Within DFT (r2SCAN), substitutional I in diamond cubic elemental silicon [#227] (remark: may be far off, from a poor partition) is found to have a Bader charge of the I atom (defect charge +2) of -0.32 e, a Bader charge of the I atom (defect charge +1) of -0.30 e and a Bader charge of the I atom (defect charge 0) of -0.34 e.

An I atom occupying a Si lattice site in B20 ruthenium monosilicide was studied in DFT (r2SCAN), where its Bader charge of the I atom (defect charge +3) equals 0.15 e and its Bader charge of the I atom (defect charge +2) equals 0.14 e.

Within DFT (r2SCAN), an I atom occupying an As lattice site in zinc-blende gallium monoarsenide is found to have a Bader charge of the I atom (defect charge +2) of -0.40 e.